Computed values

We ran DFT (r2SCAN) on the calcium rhodium carbide Ca4Rh3C5 [C2/m, no. 12] and found that its width of the hyperbolic range of photon energy is 0.23 eV, its chroma C* is 2, its lightness L* is 67.7, its redness a* is 2, its yellowness b* is 0.0 and its least plasma energy over polarisations is 0.41 eV.
When the orthorhombic La2TiO5 (2 1 0) surface is calculated with r2SCAN+U+rVV10, the ionization energy is 6.10 eV.
When the (0001) facet of manganese tantalum oxide Mn4Ta2O9 [P-3c1, no. 165] is calculated with r2SCAN+U, the ionization energy is 4.37 eV.
We ran hybrid DFT (HSE06) on NOCl [P21/c, no. 14] and found that its calculated least direct gap is 2.81 eV.
When GeO2 [P-31m, no. 162] is calculated with r2SCAN+U, the net magnetic moment is 0.00 μB/atom.
We ran r2SCAN+rVV10, from the optical spectrum on BaCuSn2 intermetallic [Cmcm, no. 63] and found that its plasma energy of the free electrons is 4.18 eV.
We ran DFT (r2SCAN) on ordered Hf0.25Ti0.75B2 [P6/mmm, no. 191] and found that its formation energy is -1.09 eV/atom.
When Si2Te [Cmcm, no. 63] is calculated with r2SCAN+D4, the bulk modulus is 35 GPa.
When Ba2Sr3Pd intermetallic [Cmcm, no. 63] is calculated with DFT (PBEsol), the volume is 44.6 Å³/atom.
We ran DFT (r2SCAN) on the calcium nickel antimonide Ca5Ni2Sb [I4/mcm, no. 140] and found that its density is 3.38 g/cm³, its energy above competing phases is 53 meV/atom, its cohesive energy is 3.19 eV/atom and its states at Fermi level is 0.51 per eV per atom.
When Ag7Cd [Fm-3m] is calculated with anisotropic Eliashberg theory in r2SCAN, the superconducting temperature by anisotropic Eliashberg theory in r2SCAN, with any correction for spin-orbit coupling is 0.0 K.
When Hg2CdSeS2 [Cmc21, no. 36] is calculated with DFT (r2SCAN), the electronic permittivity by r2SCAN is 8.91.
When the palladium chromium oxide PdCr2O6 [Pnnm, no. 58] is calculated with r2SCAN+U, the volume is 10.3 Å³/atom.
When the thulium aluminum oxide Tm3Al5O12 [Ia-3d, no. 230] is calculated with DD-RSH-CAM (remark: 4f levels left out), the calculated excess of the least direct gap over the band gap by DD-RSH-CAM is 0.00 eV.
When Sc2Ge2O7 [P-1, no. 2] is calculated with DFT (r2SCAN), the net magnetic moment is 0.00 μB/atom.
When GaOF [Pmn21, no. 31] is calculated with r2SCAN's bands fitted to HSE06's (with spin-orbit coupling), the band gap of the bands used, in HSE06 with spin-orbit coupling is 4.15 eV.
We ran r2SCAN+rVV10 on YScZn intermetallic [P4/nmm, no. 129] and found that its largest atomic moment is 0.34 μB, its magnetisation is 0.07 T, its size of the spin polarisation at Fermi level is 7 % and its lead of parallel spins over the best other order is 5 meV per magnetic atom.
When ordered HgSe0.5S0.5 [P-4m2, no. 115] is calculated with Meep, on r2SCAN, the wire-grid extinction ratio at 193 nm is 26.8 dB and the wire-grid transmittance at 193 nm is 29 %.
When La3Si2O [C2/c] is calculated with DFT (r2SCAN), the net magnetic moment is 0.00 μB/atom.
When the Ca9Ge3O2 (01-12) surface [P-3m1, no. 164] (another cut of the same face) is calculated with DFT (r2SCAN) (remark: may be polar), the surface energy is 1.17 J/m2.
When the uranium hafnium nitride UHf3N4 [R-3m, no. 166] is calculated with DFT (r2SCAN), the bulk modulus is 253 GPa.
When tetragonal Nb5Ge3 is calculated with DFT (r2SCAN), the ratio of the second-greatest to the greatest of the three principal plasma energies is 1, the share of sunlight that a flat surface absorbs is 43 %, the transmittance of daylight through a film 10 nm thick is 20 %, the plasmonic quality −ε1/ε2 at 250 nm is 0.09, the reflectance at 250 nm is 47 % and the contrast of the reflectance between polarisations at 250 nm is 1 points.
We ran r2SCAN+rVV10 on InTeS [P21/c, no. 14] and found that its net magnetic moment is 0.00 μB/atom.
We ran DFT (r2SCAN) on the lutetium copper oxide LuCuO2 [R-3m, no. 166] and found that its formation energy is -2.57 eV/atom.
When the strontium manganese titanium oxide Sr2MnTiO6 [Fm-3m, no. 225] is calculated with r2SCAN+U, the density is 5.44 g/cm³.
When NiAsO3 [P1, no. 1] is calculated with r2SCAN+U, the free path beyond which half of the heat is carried at 300 K by the Boltzmann equation in r2SCAN+U is 40.9 nm, the share of the heat-carrying phonons' scattering that is by four-phonon collisions at 300 K by the Boltzmann equation in r2SCAN+U is 5.1 % and the share of the lattice thermal conductivity in r2SCAN+U at 300 K that is left in grains of 50 nm is 54 %.
When the thallium magnesium fluoride Tl4Mg3F10 [I4/mmm, no. 139] is calculated with HSE06+D3, the net magnetic moment is 0.00 μB/atom.
We ran DFT (r2SCAN) on the holmium ruthenium oxide Ho6RuO12 [R-3, no. 148] and found that its density is 8.51 g/cm³ and its energy above competing phases is 14 meV/atom.
We ran DFT (r2SCAN) on ordered Ba0.8Sr0.2O [I4/m, no. 87] and found that its calculated band gap is 2.53 eV.
When the (101) surface of Mg2HgTe3 [Cc] is calculated with r2SCAN+rVV10, the surface energy is 0.40 J/m2.
When DyBrF2 [R-3m, no. 166] is calculated with the Bethe-Salpeter equation (on r2SCAN's bands), the binding energy of the lowest singlet exciton by the Bethe-Salpeter equation is 0.860 eV, the height of the lowest singlet exciton above the lowest triplet is 226.0 meV, the best-polarised oscillator strength of the first bright exciton is 11.94 per nm³, the total oscillator strength of the first bright exciton is 7.96 per nm³, the separation of the lowest singlet from the first that isn't dark is 0.000 meV and the height of the first bright exciton above the lowest singlet is 0.000 meV.
When Sr6YGa(BO3)6 [R-3, no. 148] is calculated with DFT (r2SCAN), the density is 4.40 g/cm³, the energy above competing phases is -16 meV/atom and the cohesive energy is 6.36 eV/atom.